DFT results

C3OZr4 (Cmmm, No. 65)
functional: LDA
remark: doubtful: it includes the strain energy of another functional's geometry
enthalpy of formation: -1.52 eV atom⁻¹

intermetallic RuIr2Co2 (R-3m, No. 166)
functional: SevenNet-0 (machine-learned potential)
enthalpy of formation: 0.08 eV atom⁻¹